Calculated properties

* Al0.83Sc0.17N in the NaCl (B1) structure containing 12.5% indium on the metal sites, zero stress, one Al34Sc8In6N48 special quasirandom structure (SQS): HSE06 on r2SCAN+rVV10 geometries (remark: not checked against measurements) VBM relative to wurtzite, aligned at the anions 0.83 eV, CBM offset from the wurtzite phase with alignment at the anions 0.13 eV
* alpha-alumina (R-3c, #167), carbon interstitial defect (C_i), ground-state configuration along the migration path: PBEsol (remark: not checked against measurements) V_rel (q = -2, E_F = VBM) 15.1 Å3, relaxation volume in charge state -2 with the Fermi level at the conduction band minimum -1.3 Å3
* Sn-doped Ge (Fd-3m, 2.0×10²⁰ cm⁻³, 0.463 at.% substitutional Sn), neutral dopants in a periodic supercell, undoped r2SCAN lattice parameters, without SOC, CBM taken at L: TASK on r2SCAN geometries (remark: not checked against measurements) host-band free-carrier density normalised to the dopant density 0.00
* AlF2/Ru(0001): rev-vdW-DF2 Bader net charge Q_ads 0.42 e, adsorbate-induced work function change, one adsorbate per 1.02 nm² 0.62 eV, highest harmonic vibrational frequency of the adsorbate 822 cm^-1
* capture of a free electron by vapor-phase Re(OH)2 with dissociation to Re(OH)⁻ + OH: B2GP-PLYP-D3(BJ)//ωB97X-D3(BJ) (remark: not checked against measurements; includes a large, rough spin-orbit shift; a ground state's spin is unsure) thermodynamic threshold (T = 0 K) 3.91 eV
* Si(100)-(2×1):H with one H bonded to each Si of every dimer, band of the skeletal bend at Si bonded to C, two O and Si (mixed with the skeletal bend at CH2 bonded to two C; the lower in wavenumber of 2 such; one mode per cell) at the reacting site after the step Si-H* + Si(nPr)(OMe)3 → Si-Si(nPr)(OMe)2* + MeOH, cell area 1.2 nm²: PBEsol (remark: the product may have lower forms; less sure, as it couples to atoms that were held) harmonic frequency ω 287 cm^-1
* Si dangling bond (backed by two O and one Si) with added OH near the interface of SiO2 on Si0.75Ge0.25(110) strained to Si, z = 1.4 Å into amorphous SiO2, with z = 0 at interface 1: HISS (remark: one site in one model; the site was built around H, so may be tight; a lower structure may be missing; not checked against measurements) OH-radical binding energy (bound if >0), q = 0 before and after binding 5.52 eV, binding energy (positive if bound) relative to a free OH radical (Fermi level at the VBM of Si0.75Ge0.25) 5.03 eV, binding energy (positive if bound) relative to a free OH radical (Fermi level at mid-gap of Si0.75Ge0.25) 5.52 eV, binding energy (positive if bound) relative to a free OH radical (Fermi level at the CBM of Si0.75Ge0.25) 5.52 eV
* an intermediate of the gas-phase reaction Hf(CH3O)(MeCp)2(CH3) + Si(NH2)4 → Hf(MeCp)2(CH3)(NH2) + Si(NH2)3(OCH3), singlet, with both the old and the new bonds; second reactant: a molecular model of an amino group; surface modeled: silicon nitride: ωB97M-V//ωB97X-D3(BJ) (remark: not checked against measurements) enthalpy at 298 K with respect to the infinitely separated reactants -15.0 kJ/mol
* gas-phase reaction CH2C(OH)CHCO → CH2C(CH)OH + CO: a collision-limit estimate on r2SCAN-D4//PBE0-D3(BJ) with Lindemann falloff (remark: not checked against measurements; a species has a lower, rearranged form; the products need a change of spin) log10 of the upper limit to the rate constant in s⁻¹ at 300 °C in 100 Pa of N2 -8.2
* gaseous MoCl2(CO)3, name: tricarbonyldichloromolybdenum: ωB97M-V//ωB97X-D3(BJ) (remark: a ground state's spin is unsure) E(cation//cation) − E(cation//neutral) -0.73 eV, anion relaxation energy (E_relaxed − E_neutral geometry) -0.83 eV
* Σ25 (430)[001] symmetric tilt grain boundary in fcc Ag: LAK + Landauer transport (remark: the same calculation in r2SCAN missed its lab check) resistance–area product (RA) 0.0862 fΩ m², mean electron reflectivity 7.22 %, G/A (Landauer) 0.8376 ×10¹⁵ S/m²
* gas-phase dissociation ZnMeEt⁺ → ZnEt + CH3⁺: ωB97M-V//ωB97X-D3(BJ) (remark: not checked against measurements) ΔE of dissociation at 0 K 4.38 eV
* amorphous 1:1:2 indium-gallium-zinc oxide, In atom (neighbours O at 2.07, 2.12, 2.16, 2.26 and 2.40 Å; nearest metal Ga at 2.85 Å; 2.25 Å from the defect) at an O vacancy (charge +1; the missing O was bonded to 1 In and 2 Ga; nearest metals Ga at 1.8 Å, In at 2.3 Å, Ga at 3.0 Å, Zn at 3.1 Å and Ga at 3.4 Å): LAK on r2SCAN geometries (remark: not checked against measurements; a learned potential made the glass; it may ionize in a larger cell; the isotropic part lacks core polarization; this form is never the stable one in HSE06) isotropic hyperfine parameter a for In-115 978 MHz, principal value of A(¹¹⁵In) with the smallest magnitude 940 MHz, intermediate-magnitude principal value of the ¹¹⁵In hyperfine tensor 944 MHz, principal ¹¹⁵In hyperfine coupling constant of greatest magnitude 1050 MHz
* wurtzite CoO(0001) with 5.7 bridging OH per nm² (a model of cobalt's native oxide), reaction HfCl4 → HfCl4* (between the inhibitors) at a full inhibitor layer of aniline (bound by aniline + OH* → C6H6N* + H2O; 3.6 per nm²), 1.40 nm² cell: HSE06-D3(BJ)//r2SCAN+rVV10 (remark: not checked against measurements; a lower path may exist; the top may be a constrained point on the way into the layer) TS energy relative to separated reactants -0.82 eV, energy barrier with respect to the adsorbed state 1.85 eV
* Al(CH3)2 on Cp-covered NiAl(110) (mixed Al/Ni termination, initially 3.7 Cp ligands per nm²), surface cell area 1.64 nm²: RPBE//rev-vdW-DF2 (remark: the same calculation in rev-vdW-DF2 missed its lab check on clean surfaces; an adsorbed state may be short-lived; the clean surface's cell may differ in width) adsorption energy penalty vs. the clean surface (positive = weaker binding) 1.03 eV
* amorphous HfO2 with 6.7 OH per nm², reaction Ru(tmm)(CO)3 → Ru(tmm)(CO)2* + CO (Ru(tmm)(CO)3 = tricarbonyl(trimethylenemethane)ruthenium) at a full inhibitor layer of (dimethylamino)trimethylsilane (bound by SiMe3(NMe2) + H* → SiC3H9* + C2H7N; 2.5 per nm²), 1.19 nm² cell: optB88-vdW//r2SCAN+rVV10 (remark: not checked against measurements; a higher saddle may lie on the way; an unconfirmed saddle; one patch of a glass that a learned potential made) TS energy relative to separated reactants 2.05 eV, energy barrier with respect to the adsorbed state 2.95 eV, TS energy on the inhibited surface relative to that on the uninhibited surface, each at its best site 1.47 eV
* substitutional N at the O site in low-density amorphous InGaZnO4 (ρ = 5.53 g/cm³), charge 0, with N bonded to Zn at 1.89 Å, Ga at 1.92 Å, Zn at 1.97 Å: r2SCAN (remark: a learned potential made the glass) Bader effective charge of that N -1.17 e
* SF4CF3 + F⁺ + 2e⁻ channel in the electron ionization of gas-phase CF3SF5, parent molecule: trifluoromethylsulfur pentafluoride: r2SCAN-D4//ωB97X-D3(BJ) (remark: not checked against measurements) thermodynamic threshold (T = 0 K) 21.70 eV
* (001)-oriented SnF4 surface, reaction Sn(hfac)2* + F* + Hhfac(g) → Sn(hfac)3* + HF(g) at a top Sn atom (originally bonded to 6 F), 1.65 nm² surface cell: rev-vdW-DF2//r2SCAN+rVV10 (remark: not checked against measurements; a state may be metastable; crowded by its periodic images) reaction energy of the ligand's uptake 1.09 eV
* Cu (111), bare, reaction HfCp(NMe2)3 → Hf(C5H5)(NMe2)2* + NMe2* (HfCp(NMe2)3 = (cyclopentadienyl)tris(dimethylamido)hafnium) at a full inhibitor layer of 1-octanethiol (bound by OctSH → C8H17S* + ½ H2; 6.1 per nm²), 1.48 nm² periodic slab, gas held at 10 Pa: transition-state theory on optB88-vdW//r2SCAN+rVV10 (remark: not checked against measurements; a surface atom is drawn up, over an unknown barrier; from a constrained structure, not a true saddle; its electronic state is in doubt; the final products' energy is unknown; with estimated vibrations) log10(net TOF / s⁻¹) at 150 °C, without competing reactions -48.2, log10(net TOF / s⁻¹) at 250 °C, without competing reactions -40.0, log10(net TOF / s⁻¹) at 350 °C, without competing reactions -34.5
* clean Ni(100) surface after uptake of 16.7 S atoms/nm², 0.96 nm² surface cell: r2SCAN+rVV10 (remark: a rebuilt layer, which a real surface needn't reach; its electronic state is in doubt; this method missed its lab check on level shifts) vacuum level relative to the Fermi level 5.29 eV, ΔΦ relative to the unmodified surface 0.24 eV
* interstitial H in amorphous In-Ga-O with an In/Ga atomic ratio of 3/1, sample mean, E_F at the conduction-band edge, referenced to ½H2: HSE06 (remark: a learned potential made the glass; the activation energy is too high, to judge by measurements) E_form,min + E_mig (long-range), charge +1 -0.04 eV
* unsaturated Ge bond with Ge_2Si back-bonds near the SiO2/Si0.25Ge0.75(001) interface, Si0.25Ge0.75 being strain-free, 0.5 Å into the Si0.25Ge0.75 from interface 2, total charge 0, reaction: Ge• + H2 → Ge-H + H: HISS + transition-state theory with a kT/h prefactor (remark: one path at one site in one model; the released atom ends up bonded, not free; more than one step, with one saddle converged; the same calculation in HSE06 missed its lab check) decadic logarithm of the forward rate constant in 1/s, corrected for zero-point energy, at 125 °C -3.0, decadic logarithm of the forward rate constant in 1/s, corrected for zero-point energy, at 400 °C 3.7
* orthorhombic Sr3Al2Si2 (Immm, #71), r2SCAN-relaxed structure, a < b < c: HSE06 G/A (ballistic) across (001) 0.0460 ×10¹⁵ S/m², G/A (ballistic) across (100) 0.233 ×10¹⁵ S/m², G/A (ballistic) across (010) 0.185 ×10¹⁵ S/m², G/A (ballistic) across (110) 0.225 ×10¹⁵ S/m², G/A (ballistic) across (101) 0.228 ×10¹⁵ S/m², G/A (ballistic) across (011) 0.180 ×10¹⁵ S/m²
* amorphous Ga-Zn oxide (Ga:Zn = 1:5), Ga atom (with a share of the trapped electrons; neighbours O at 1.93, 1.99, 2.01 and 2.08 Å; nearest metal Zn at 2.39 Å; 2.26 Å from the defect) at an O vacancy holding one H (charge -1; as H on metal; the missing O was bonded to 1 Ga and 3 Zn; nearest metals Zn at 1.4 Å, Zn at 1.9 Å, Zn at 2.0 Å, Ga at 2.3 Å and Zn at 3.3 Å): r2SCAN (remark: such values missed their lab check; a learned potential made the glass; it may ionize in a larger cell; metals trap two of the electrons, and in HSE06 such forms are almost never as stable as charge +1) ⁷¹Ga NMR quadrupolar coupling parameter C_Q -21.0 MHz, quadrupole asymmetry parameter η 0.61
* perovskite cell of 8 SrTiO3 units with 3 of its strontium atoms replaced by barium, stress-free monoclinic Cm structure, one SQS configuration: r2SCAN+rVV10 (remark: not checked against measurements) largest oxygen shift from the ideal position 0.07 Å
* the reaction AlH(CH3)2* + IrF6* → AlH(CH3)2F* + IrF5* on Al/Ir-terminated IrAl(110): harmonic transition-state theory on optB88-vdW//rev-vdW-DF2 (remark: the same calculation in rev-vdW-DF2 missed its lab check on barriers; a bond is so stretched that an adsorbate may be little more than its pieces; the barrier may be far too high, as the path may not begin at the reactant's lowest pose; the saddle is mainly another motion than the bond's breaking; further bonds break past the saddle) log10 of the reverse rate coefficient in s⁻¹ per surface site at 300 °C, for unit coverages of the reacting species -18.7
* hexagonal aluminum nitride (P6_3mc, #186), vacant aluminum site at a threading dislocation of mixed edge and screw character (Burgers vector a+c), 1/3⟨11-23⟩(1-100) slip system, dislocation line along [0001], lowest-energy core configuration found, 1 defect per 10.0 Å of dislocation length: r2SCAN (remark: not checked against measurements) charge transition level ε(-2/-3) in the bulk, relative to the VBM 2.48 eV
* a-Si3N4 with an areal density of 4.3 per nm² for NH2 and 4.3 per nm² for NH, reaction N-[C2H6ClSi]* + Hf(NMe2)4 → N-Hf(NMe2)3* + [C2H6ClSi]NMe2 (Hf(NMe2)4 = tetrakis(dimethylamido)hafnium) at a full inhibitor layer of dichlorodimethylsilane (bound by SiMe2Cl2 + H* → SiC2H6Cl* + HCl; 2.6 per nm²), 1.16 nm² periodic slab, gas held at 10 Pa: transition-state theory on rev-vdW-DF2//r2SCAN+rVV10 (remark: not checked against measurements; from a constrained structure, not a true saddle; its edge-sharing tetrahedra may be unusually reactive; one patch of a glass that a learned potential made; the slab has a lower form; with estimated vibrations) log10[k(250 °C)/s⁻¹] for the adsorbed precursor state reacting -36.7
* the reaction SiI4* → SiI3* + I* on Si-terminated ZrSi2(021) (axes c < a < b): RPBE//rev-vdW-DF2 (remark: not checked against measurements) reaction energy with each species adsorbed separately -1.14 eV
* cubic diamond (carbon), substitutional selenium impurity (SeC), q = +2: PBEsol (partly with r2SCAN force constants) + T-matrix (remark: not checked against measurements; from a small supercell, whose images affect the defect strongly) phonon frequency at the scattering resonance 8.5 THz
* aqueous cleavage of the Si-O bond of Si(OSi(OH)3)(OH)2-OSi(OH)3 (a cluster model of SiO2) by HF with H3O⁺, 1 M pre-complexed etchant, +3 explicit H2O, associative route, alternative to the lowest route found: LC-ωPBE-D3(BJ)/SMD//B3LYP-D4 (remark: this method missed its lab check) effective activation Gibbs energy at 25 °C (maximum rise above the lowest preceding minimum, reactants included) 59.9 kJ/mol